According to r²SCAN+rVV10, the reaction Ru(PhEt)(Et-chd) → Ru(PhEt)* + Et-chd (Ru(PhEt)(Et-chd) = (1-ethyl-1,4-cyclohexadiene)(ethylbenzene)ruthenium) on bare amorphous HfO2 (1.19 nm² cell) (remark: one patch of a glass that a learned potential made) has a desorption energy of the gaseous product of 0.92 eV.